Calculated properties

compound; space group; case; method; remark; result
pyrochlore Bi₂Ir₂O₇; -; DFT-r2SCAN optimised crystal structure; r²SCAN + SOC + Boltzmann transport with a constant mean free path; the same calculation in r2SCAN missed its lab check; ordinary RH at 295 K (low-field limit, negative if electron-like) -2.89 ×10⁻¹⁰ m³/C
hexagonal Zr₅CdPb₃; P6₃/mcm; DFT-r2SCAN optimised crystal structure; LAK + Boltzmann transport with a constant relaxation time; "the same calculation in r2SCAN missed its lab check on Hall coefficients for a constant mean free path; so anisotropic that a polycrystal's value can lie far from the mean"; "ordinary Hall effect (OHE) coefficient in a weak a-axis magnetic field at 295 K (negative for electrons) -5.90 ×10⁻¹⁰ m³/C; low-field ordinary RH (295 K, H ∥ c) 11.8 ×10⁻¹⁰ m³/C; 295 K ordinary Hall coeff. (low field, avg. over directions, − for electrons, + for holes) -0.009 ×10⁻¹⁰ m³/C"
NbPS; Immm; r2SCAN structure, axes a < b < c; r²SCAN + SOC + Boltzmann transport with a constant mean free path; "the same calculation in r2SCAN missed its lab check; so anisotropic that a polycrystal's value can lie far from the mean"; "ordinary Hall effect (OHE) coefficient in a weak a-axis magnetic field at 295 K (negative for electrons) 2.17 ×10⁻¹⁰ m³/C; ordinary RH (B ∥ b, B → 0, 295 K) -14.1 ×10⁻¹⁰ m³/C; low-field ordinary RH (295 K, H ∥ c) -2.25 ×10⁻¹⁰ m³/C; 295 K ordinary Hall coeff. (low field, avg. over directions, − for electrons, + for holes) -4.71 ×10⁻¹⁰ m³/C"
filled beta-Mn-type Mo₃Re₂C; -; DFT-r2SCAN optimised crystal structure; HSE06 + Boltzmann transport with a constant mean free path; the same calculation in r2SCAN missed its lab check; ordinary RH at 295 K (low-field limit, negative if electron-like) -0.925 ×10⁻¹⁰ m³/C
SrCo2Al9; P6/mmm; r2SCAN structure; PBEsol + Boltzmann transport with a constant relaxation time; the same calculation in r2SCAN missed its lab check on Hall coefficients for a constant mean free path; "ordinary Hall effect (OHE) coefficient in a weak a-axis magnetic field at 295 K (negative for electrons) 12.6 ×10⁻¹⁰ m³/C; low-field ordinary RH (295 K, H ∥ c) 9.62 ×10⁻¹⁰ m³/C; 295 K ordinary Hall coeff. (low field, avg. over directions, − for electrons, + for holes) 11.6 ×10⁻¹⁰ m³/C"
3R-Nb₂CS₂; -; DFT-r2SCAN optimised crystal structure; r²SCAN + Boltzmann transport with a constant relaxation time; "this method missed its lab check on Hall coefficients for a constant mean free path; without dispersion, so weakly bound layers or chains may lie too far apart; the mean Hall coefficient's sign depends on the scattering that is assumed; so anisotropic that a polycrystal's value can lie far from the mean"; "ordinary Hall effect (OHE) coefficient in a weak a-axis magnetic field at 295 K (negative for electrons) 1.66 ×10⁻¹⁰ m³/C; low-field ordinary RH (295 K, H ∥ c) -2.65 ×10⁻¹⁰ m³/C; 295 K ordinary Hall coeff. (low field, avg. over directions, − for electrons, + for holes) 0.219 ×10⁻¹⁰ m³/C"
orthorhombic Ca₂Pd₂Cd; Immm; structure optimized with r2SCAN, axes chosen so that c > b > a; PBEsol + Boltzmann transport with a constant relaxation time; the same calculation in r2SCAN missed its lab check on Hall coefficients for a constant mean free path; "ordinary Hall effect (OHE) coefficient in a weak a-axis magnetic field at 295 K (negative for electrons) -1.06 ×10⁻¹⁰ m³/C; ordinary RH (B ∥ b, B → 0, 295 K) -0.940 ×10⁻¹⁰ m³/C; low-field ordinary RH (295 K, H ∥ c) -1.34 ×10⁻¹⁰ m³/C; 295 K ordinary Hall coeff. (low field, avg. over directions, − for electrons, + for holes) -1.11 ×10⁻¹⁰ m³/C"
ThCr2Si2-type BaNi₂As₂; -; DFT-r2SCAN optimised crystal structure; r²SCAN + SOC + Boltzmann transport with a constant relaxation time; "the same calculation in r2SCAN missed its lab check on Hall coefficients for a constant mean free path; a component's sign depends on the scattering that is assumed; so anisotropic that a polycrystal's value can lie far from the mean"; "ordinary Hall effect (OHE) coefficient in a weak a-axis magnetic field at 295 K (negative for electrons) -0.484 ×10⁻¹⁰ m³/C; low-field ordinary RH (295 K, H ∥ c) -0.463 ×10⁻¹⁰ m³/C; 295 K ordinary Hall coeff. (low field, avg. over directions, − for electrons, + for holes) -0.477 ×10⁻¹⁰ m³/C"
FeSi-type RhGe; -; DFT-r2SCAN optimised crystal structure; r²SCAN + SOC + Boltzmann transport with a constant mean free path; "the same calculation in r2SCAN missed its lab check; the mean Hall coefficient's sign depends on the scattering that is assumed"; ordinary RH at 295 K (low-field limit, negative if electron-like) 21.0 ×10⁻¹⁰ m³/C
A15 Nb₃Os; -; DFT-r2SCAN optimised crystal structure; HSE06 + Boltzmann transport with a constant relaxation time; the same calculation in r2SCAN missed its lab check on Hall coefficients for a constant mean free path; ordinary RH at 295 K (low-field limit, negative if electron-like) -0.187 ×10⁻¹⁰ m³/C
orthorhombic NbNiGe; Pnma; after r2SCAN structural relaxation, unit cell with b < a < c; r²SCAN + Boltzmann transport with a constant mean free path; "this method missed its lab check; the bands' parts of the mean Hall coefficient nearly cancel, so unequal scattering could change even its sign; so anisotropic that a polycrystal's value can lie far from the mean"; "ordinary Hall effect (OHE) coefficient in a weak a-axis magnetic field at 295 K (negative for electrons) -0.378 ×10⁻¹⁰ m³/C; ordinary RH (B ∥ b, B → 0, 295 K) 1.35 ×10⁻¹⁰ m³/C; low-field ordinary RH (295 K, H ∥ c) -2.12 ×10⁻¹⁰ m³/C; 295 K ordinary Hall coeff. (low field, avg. over directions, − for electrons, + for holes) -0.385 ×10⁻¹⁰ m³/C"
A15 Mo₃Ir; -; DFT-r2SCAN optimised crystal structure; PBEsol + Boltzmann transport with a constant relaxation time; "the same calculation in r2SCAN missed its lab check on Hall coefficients for a constant mean free path; the lattice has imaginary phonons at 295 K in one or more functionals; the mean Hall coefficient's sign depends on the scattering that is assumed"; ordinary RH at 295 K (low-field limit, negative if electron-like) -0.144 ×10⁻¹⁰ m³/C